DFT results

Au2Mg in I4/mmm was studied in r2SCAN, where its ρ_calc equals 13.21 g cm⁻³, its average nearest-neighbor distance equals 2.817 Å, its length of lattice vector a equals 3.436 Å, its unit-cell edge length c equals 8.908 Å and its average Mg-site bond length (14 nearest neighbors) equals 3.024 Å.
Cu2MgSiO4 in P-3m1 was studied in PBE (remark: doubtful), where its electronic DOS in a window of about ±0.2 eV centered on the Fermi energy equals 0.352 states/eV per atom.